DFT results

The (10-10) facet of CaVGe3 (calcium vanadium germanide) (P63/mmc) (21.3 Å film) was studied in r²SCAN+D3(BJ)-ATM, where its work function equals 4.14 eV.
Within PBEsol, the (0 0 1) facet of mercuric selenide (Pmmn) (19.2 Å film) is found to have a work function of 4.67 eV.
The (10-10) facet of ScNb2B6 (scandium niobium boride) (P6/mmm) (4.6 Å film) was studied in r²SCAN+D3(BJ), where its work function equals 4.73 eV.
Within vdW-DF-cx, the (1 0 1) facet of intermetallic TaNb2W3 (P4/mmm) (12.2 Å film) is found to have a work function of 3.98 eV.
Within HSE06, the (1 1 0) facet of intermetallic BaCaZn (I4mm) (13.6 Å film) is found to have a work function of 2.60 eV.
Within PBEsol, the (1 1 0) facet of intermetallic RuRh3 (P4/mmm) (7.5 Å film) is found to have a work function of 5.18 eV.
Within PBEsol, the (10-10) facet of intermetallic TiIr3 (P63/mmc) (9.5 Å film) is found to have a work function of 4.49 eV.
A (110) slab of intermetallic Rh5CoAl4 (about 8 Å thick, with Cu for the outermost Al) was studied in PBEsol, where its work function equals 4.99 eV.
The (11-20) facet of Mg2NiSi (magnesium nickel silicide) (P63/mmc) (8.2 Å film) was studied in MS-PBEl, where its work function equals 3.97 eV.
Within HSE06, the (1 1 0) facet of intermetallic Sc4Zr5 (I4/mmm) (13.5 Å film) is found to have a work function of 2.90 eV.
The (1 0 0) facet of SrIrBN (P4/nmm) (5.6 Å film) was studied in HSE06, where its work function equals 3.65 eV.
Within HISS, the (0 1 0) facet of Pd4Ni2Ge2Si (Amm2) (16.3 Å film) is found to have a work function of 4.67 eV.